First-principles data

Si(100)-(2×1), with one F on each dimer atom, etch step (*Si)2(*SiF)Si• + IF5(g) → (*Si)2(*SiF)SiF + IF4(g) (the dangling bond taking F from IF5), 1.18 nm² cell by r²SCAN+rVV10 (remark: this method missed its lab check on barriers; semilocal DFT tends to lower or remove radicals' barriers) -> E<sub>a</sub> from the adsorbed state 0.29 eV, transition-state energy vs. reactants at infinite separation -0.28 eV, reverse barrier height referenced to the adsorbed products 1.79 eV, overall activation energy with desorption included, taken as the largest climb from any state to a later one 0.40 eV
amorphous Al<sub>2</sub>O<sub>3</sub> with 7.2 OH/nm², reaction BuNH2 → C4H10N* + H* (by N-H scission; BuNH2 = butylamine), 1.11 nm² periodic slab model by ωB97M-V//r²SCAN+rVV10 (remark: r2SCAN+rVV10 missed its lab check on barriers; one patch of a glass that a learned potential made; the slab has a lower form) -> activation barrier relative to the adsorbed state 1.45 eV, E<sub>TS</sub> − E(separated reactants) -0.29 eV
hydroxylated monoclinic ZrO2(-111), with 4.5 bridging OH per nm², reaction hexyne → C6H10* (in which its C bonds to the surface's O; hexyne = 3-hexyne), 1.33 nm² cell by optB88-vdW//r²SCAN+rVV10 (remark: r2SCAN+rVV10 missed its lab check on barriers) -> activation barrier relative to the adsorbed state 1.27 eV, E<sub>TS</sub> − E(separated reactants) 0.39 eV
clean (10-10)-oriented β-Si<sub>3</sub>N<sub>4</sub> surface, etch step Br2(g) → Br (on 1 N) + Br (on 1 Si), with the surface's N-Si parted (Br2 breaking its Br-Br bond), lateral cell size: 1.32 nm² by r²SCAN+rVV10 (remark: not checked against measurements; no saddle was found) -> activation energy relative to the start of the reaction path 0.00 eV
2×1-reconstructed Si(001), otherwise H-terminated, reaction Si3H8(g) → SiH(SiH3)2* + H* (dissociative adsorption; SiH(SiH3)2 goes to the Ge atom and H to the Si atom) at the two atoms of one dimer (bare Si and bare Ge), 2.36 nm² simulation cell by RPBE//r²SCAN+rVV10 (remark: r2SCAN+rVV10 missed its lab check on barriers) -> E<sub>a</sub> from the adsorbed state 0.27 eV, saddle-point energy relative to the separated reactants 0.41 eV, barrier for the reverse reaction 1.73 eV, overall energy barrier (largest rise from any state to a later one) 0.41 eV
methylated amorphous SiO2 (a model of SiOCH), with 2.8 Si-CH3 and 1.4 OH per nm², carrying the product of Ru(chd)(CO)3 → Ru(chd)(CO)2* + CO, reaction Ru(chd)(CO)2* + H2 → RuH(CO)2(chd·H)* (and then RuC8H10O2 leaves to the gas), 1.45 nm² cell by rev-vdW-DF2//r²SCAN+rVV10 (remark: not checked against measurements; one patch of a glass that a learned potential made; the slab may have a lower form) -> activation barrier relative to the adsorbed state 0.37 eV, E<sub>TS</sub> − E(separated reactants) 0.28 eV, largest local barrier along the path, from an on-path minimum 0.62 eV, adsorbed-product state energy with respect to the isolated reactants -0.50 eV, reaction energy from the separated reactants to the separated products 0.11 eV, product desorption energy 0.60 eV
clean (100) surface of TiN, reaction [C4H9O3P]H* + MoOCl4 → [C4H9O3P]MoOCl3* + HCl at a full inhibitor layer of butylphosphonic acid (bound by BuPO3H2 → PC4H10O3* + ½ H2; 5.6 per nm²), 1.78 nm² periodic slab model by optB88-vdW//r²SCAN+rVV10 (remark: not checked against measurements; from a constrained structure, not a true saddle; its electronic state is in doubt; the adsorbed precursor is ionized, so this holds only at about one per cell) -> activation barrier relative to the adsorbed state 6.48 eV
NiCl<sub>2</sub>(10-14) facet, ligand transfer Cl* + HI → I* + HCl, which hands I to a top Ni atom (originally bonded to 5 Cl), in-plane supercell area: 1.44 nm2 by r²SCAN+rVV10 (remark: this method missed its lab check on barriers; the saddle may be that of another motion) -> E<sub>a</sub> from the adsorbed state 1.06 eV, transition-state energy vs. reactants at infinite separation 0.63 eV, reverse barrier height referenced to the adsorbed products 1.02 eV